Simulation summary

According to PET-OMAD-S (machine-learned potential), ordered PbZnSe1.5Te0.5 (R3m, #160) has an enthalpy of formation of -0.38 eV atom⁻¹.